First-principles data

HSE06 run on Al5N3PAs in Imm2 finished: computed energy band gap = 0.53 eV
r²SCAN+D3(BJ) run on rhombohedral C6H18B3Cl6N3Si3 in R3c finished: computed energy band gap = 5.90 eV